Computed values

ZrNbB2 (Amm2) by linear response in PBEsol -> EPC constant λ 0.30